{"formula": "Zr4CP4", "sg": "I4/mmm, tetragonal", "case": "(100) face, 9.2 Å film", "xc": "DFT (r2SCAN)", "workfunction [eV]": 4.38}